Calculated properties

unmodified RuO₂ (110) surface, ordered monolayer of the thiol C6H6S (R-SH → RS* + H*, R = phenyl, H* on a surface anion), packing density 5.1 molecules/nm², 2 per supercell | r2SCAN+rVV10 on rev-vdW-DF2 geometries (remark: not checked against measurements; r2SCAN+rVV10's magnetism here may be an artefact) | work function Φ of the uncoated substrate: 5.61 eV
bare CoSi2(111), ending in a Si-Co-Si trilayer, ordered monolayer of the amine C4H11N (R-NH2 → RNH2*, R = butyl), 5.47 molecules per nm², 2 per cell | optB88-vdW on rev-vdW-DF2 geometries (remark: not checked against measurements; noisy by about 0.05 eV) | work function Φ of the uncoated substrate: 5.31 eV
clean Ni(111) single-crystal surface, ordered monolayer of the phosphonic acid C18H39O3P (R-PO(OH)2 → RPO3H* + ½ H2, R = octadecyl), packing density 4.81 molecules/nm², 1 per supercell | optB88-vdW on rev-vdW-DF2 geometries (remark: not checked against measurements; noisy by about 0.05 eV) | work function Φ of the uncoated substrate: 5.39 eV
clean Al(111) single-crystal surface, ordered monolayer of the sulfonic acid C18H38O3S (R-SO3H → RSO3* + ½ H2, R = octadecyl), packing density 3.63 molecules/nm², 1 per supercell | BEEF-vdW on rev-vdW-DF2 geometries (remark: not checked against measurements) | work function Φ of the uncoated substrate: 4.29 eV
bare WC(0001), ending in W, ordered monolayer of the amine C4H11N (R-NH2 → RNH2*, R = butyl), packing density 3.9 molecules/nm², 2 per supercell | optB88-vdW on rev-vdW-DF2 geometries (remark: not checked against measurements; noisy by about 0.05 eV) | work function Φ of the uncoated substrate: 5.10 eV
bare tetragonal W₂N(001), of the β-Mo₂N type, ordered monolayer of the carboxylic acid C7H6O2 (R-COOH → RCOO* + ½ H2, R = phenyl), packing density 3.64 molecules/nm², 2 per supercell | optB88-vdW on rev-vdW-DF2 geometries (remark: not checked against measurements; noisy by about 0.05 eV) | work function Φ of the uncoated substrate: 4.23 eV
clean Ta(110) single-crystal surface, ordered monolayer of the carboxylic acid C7H5F9O2 (R-COOH → RCOO* + ½ H2, R = 1H,1H,2H,2H-perfluorohexyl), packing density 3.72 molecules/nm², 2 per supercell | BEEF-vdW on rev-vdW-DF2 geometries (remark: not checked against measurements) | work function Φ of the uncoated substrate: 5.01 eV
uncoated θ-TaN(0001) whose outermost layer is Ta, ordered monolayer of the thiol C18H38S (R-SH → RS* + ½ H2, R = octadecyl), packing density 4.48 molecules/nm², 1 per supercell | optB88-vdW on rev-vdW-DF2 geometries (remark: not checked against measurements; noisy by about 0.05 eV) | work function Φ of the uncoated substrate: 5.27 eV
clean Ir(111) single-crystal surface, ordered monolayer of the phosphonic acid C12H27O3P (R-PO(OH)2 → RPO3* + H2, R = dodecyl), packing density 5.24 molecules/nm², 1 per supercell | r2SCAN+rVV10 on rev-vdW-DF2 geometries (remark: not checked against measurements) | work function Φ of the uncoated substrate: 5.64 eV
clean Ti(0001) single-crystal surface, ordered monolayer of the carboxylic acid C9H18O2 (R-COOH → RCOO* + ½ H2, R = octyl), packing density 3.85 molecules/nm², 2 per supercell | rev-vdW-DF2 (remark: not checked against measurements; r2SCAN+rVV10's magnetism here may be an artefact) | work function Φ of the uncoated substrate: 4.59 eV
bare Co(0001), ordered monolayer of the alkyne C20H38 (R-C≡CH → RCC* + ½ H2, R = octadecyl), 4.76 molecules per nm², 1 per cell | optB88-vdW on rev-vdW-DF2 geometries (remark: not checked against measurements; noisy by about 0.05 eV) | work function Φ of the uncoated substrate: 5.25 eV
clean Cu(100) single-crystal surface, ordered monolayer of the thiol C6H5F9S (R-SH → RS* + ½ H2, R = 1H,1H,2H,2H-perfluorohexyl), packing density 3.16 molecules/nm², 1 per supercell | optB88-vdW on rev-vdW-DF2 geometries (remark: not checked against measurements; noisy by about 0.05 eV) | work function Φ of the uncoated substrate: 4.87 eV
bare RuAl(110), ordered monolayer of the phosphonic acid C6H7O3P (R-PO(OH)2 → RPO3* + H2, R = phenyl), 3.19 molecules per nm², 2 per cell | rev-vdW-DF2 (remark: not checked against measurements; r2SCAN+rVV10's magnetism here may be an artefact) | work function Φ of the uncoated substrate: 4.94 eV
unmodified NiAl (110) surface, ordered monolayer of the phosphonic acid C10H6F17O3P (R-PO(OH)2 → RPO3H* + ½ H2, R = 1H,1H,2H,2H-perfluorodecyl), packing density 3.46 molecules/nm², 2 per supercell | optB88-vdW on rev-vdW-DF2 geometries (remark: not checked against measurements; noisy by about 0.05 eV) | work function Φ of the uncoated substrate: 4.90 eV
bare Au(111), ordered monolayer of the carboxylic acid C12H24O3 (R-COOH → RCOO* + ½ H2, R = 11-hydroxyundecyl), 4.58 molecules per nm², 1 per cell | optB88-vdW on rev-vdW-DF2 geometries (remark: not checked against measurements; noisy by about 0.05 eV; without the herringbone reconstruction) | work function Φ of the uncoated substrate: 5.46 eV
clean Pd(111) single-crystal surface, ordered monolayer of the amine C10H6F17N (R-NH2 → RNH2*, R = 1H,1H,2H,2H-perfluorodecyl), packing density 3.05 molecules/nm², 1 per supercell | optB88-vdW on rev-vdW-DF2 geometries (remark: not checked against measurements; r2SCAN+rVV10's magnetism here may be an artefact; noisy by about 0.05 eV) | work function Φ of the uncoated substrate: 5.59 eV